Q: What does DFT-r2SCAN give for Na2TiF6 (space group P-31m)?
A: The static relative permittivity is 6.0.

Q: What does DFT-PBEsol give for YBiO₃ (space group R3c)?
A: The static relative permittivity is 42.8.

Task: estimate the DFT-PBEsol result for MgCu2SiTe4 (space group I-42m) (remark: doubtful).
Answer: static relative permittivity 12.9

Q: What does PBEsol+D3(BJ)-ATM give for Al₂Se₅ (space group I4/m)?
A: The static relative permittivity is 20.2.

Task: estimate the DFT-PBEsol result for CaBeF₄ (space group I4₁/a).
Answer: static relative permittivity 7.6

Task: estimate the DFT-PBEsol result for monoclinic H₂CdO₂ (biaxially strained by +3% in the (001) plane, cell otherwise fixed).
Answer: static relative permittivity 8.9

Task: estimate the DFT-PBEsol result for MgCdZn2S4 (space group Cm).
Answer: static relative permittivity 8.6

Q: What does r²SCAN+D3(BJ)-ATM give for AlN (space group Fm3̄m) (biaxial ε_∥ = -1.2%, (001) plane)?
A: The static relative permittivity is 16.9.
Experimentally, unstrained AlN (hexagonal, P63mc) has a static permittivity of 8.9 (at 1 MHz).

Task: estimate the r²SCAN+D3(BJ) result for Ba₂InO₃Br (space group P4/nmm).
Answer: static relative permittivity 18.8

Task: estimate the DFT-r2SCAN result for Mg2Zn3Te5 (space group I-4m2).
Answer: static relative permittivity 9.2

Q: What does DFT-r2SCAN give for Be₂PN₃ (space group Cmc2₁) (external pressure of 10 GPa)?
A: The static relative permittivity is 8.3.

Task: estimate the DFT-r2SCAN result for Y₄S₃O₄ (space group Amm2).
Answer: static relative permittivity 16.8

Q: What does DFT-r2SCAN give for GeS₂ (space group P4₁2₁2)?
A: The static relative permittivity is 9.0.

Q: What does DFT-PBEsol give for 33R-SiC (space group R3m) (-0.5% biaxial strain in the (11-20) plane)?
A: The static relative permittivity is 10.6.
When unstrained SiC (α, P63mc) is measured, the static permittivity is 9.7 (298 K).

Q: What does DFT-PBEsol give for CdB₂ZrS₃O₃ (space group P1)?
A: The static relative permittivity is 11.9.

Task: estimate the DFT-r2SCAN result for In₂Al₂P₃As (space group P3m1) (keeping the Ga₂Al₂P₃As lattice).
Answer: static relative permittivity 10.2